Calculations on the Ti adatom on the S side of free-standing monolayer Janus 2H-WSSe with hybrid DFT (HSE06) (remark: such sites, shapes and spins missed their lab check) yield a total spin moment, charge state +2 of 2 μ_B, a nearest-neighbour Ti–S distance in charge state +2 of 2.44 Å, a h_Ti above the outer atomic plane (q = +2) of 1.54 Å, a Ti Bader charge, charge state +2 of 1.42 e, a total spin moment, charge state +1 of 3 μ_B and a nearest-neighbour Ti–S distance in charge state +1 of 2.47 Å.